InGa6As7 in R3m, -1.6% biaxial strain in the (0001) plane by HSE → calculated minimum vertical band gap 1.017 eV
cubic carbon ditelluride in Pa-3 by GW (G0W0@PBEsol) → calculated minimum vertical band gap 2.355 eV
CaTiP2O8 in C2/m, +2.4% biaxial strain in the (100) plane by WC → calculated minimum vertical band gap 2.386 eV
trigonal ordered Cs0.5K0.5Te0.5Se0.5 in P3m1 by sX-LDA → calculated minimum vertical band gap 1.427 eV, harmonic average of the effective mass of holes over crystal directions 1.575 m0